Calculated properties

compound  space group  theory  volume [Å³/atom]
H2 Mg1 O4 Pt1  C2/c  r2SCAN  9.6
Gd3Bi5O12  I-43m  r2SCAN  17.0